Computed values

formula & symmetry & case & method & remark & result & observed \\
\hline
altaite (lead telluride) & - & (110) surface plane, 4.6 Å film & HSE06@PBE & - & ionization energy 4.85 eV & PbTe (Fm-3m): ionisation energy = 4.9 eV (photoemission threshold) \\
Al$_4$AsSb$_3$(11-20) surface & R3m, #160 & 10.7 Å film & HSE & - & ionization energy 5.37 eV & - \\
GeSc$_2$Te$_4$ & I-4m2, #119 & point defect Al$_\text{Ge}$, 1 in 5 & GGA-PBE & - & substitutional energy -0.09 eV & - \\
boron phosphide & - & point defect S$_\text{P}$ in a sheet, 1 in 16 & r²SCAN & - & unit-cell parameter a 3.195 Å; thickness d from the bottommost to the topmost atom 0.000 Å; average distance from the dopant site to its 3 nearest neighbors 1.846 Å; areal strain based on area per atom -0.330 % & - \\
Hg$_3$Zn$_2$CdS$_3$Se$_3$(10-10) surface & P31m, #157 & 18.5 Å film & r2SCAN+rVV10 & - & calculated electronic band gap 0.99 eV & - \\
Ni$_2$SbAs(11-20) surface & P-6m2, #187 & 11.3 Å film & DFT-LDA & - & D(E) averaged from about 0.2 eV below to about 0.2 eV above E$_F$ 0.594 states/eV per atom & - \\
Mn$_2$FeSn(100) surface & Ama2, #40 & 6.4 Å film & GGA-PBE & doubtful & D(E) averaged from about 0.2 eV below to about 0.2 eV above E$_F$ 1.007 states/eV per atom & - \\
chalcopyrite magnesium silicon nitride(110) surface & - & 8.2 Å film & TPSS & - & electron affinity (EA) 2.70 eV & - \\
chalcostibite copper antimony disulfide(100) surface & Pnma, #62 & 9.2 Å film & HSE & - & ionization energy 5.21 eV & CuSbS2 (Pnma): ionisation energy = 4.98 eV (thermally treated, after in vacuo surface cleaning, residual Na and oxide, XPS) \\
MgZr$_2$O$_5$ & Cmcm, #63 & - & HSE06@PBE & - & calculated electronic band gap 6.47 eV & - \\
cesium hexafluoroplatinate(IV) & Fm-3m, #225 & point defect O$_\text{F}$, 16.7% O & B3LYP & - & calculated largest energy gap near the Fermi level 2.405 eV; calculated ε(lowest unoccupied) − ε(highest occupied) 0.000 eV; total spin magnetic moment of the cell 1 μ_B; max. atomic spin moment m$_s$ 0.620 μ_B & - \\
rutile (titanium dioxide) & - & - & GGA-PBEsol & - & calculated electronic band gap 1.86 eV & band gap = 3.06 eV (rutile, 298 K) \\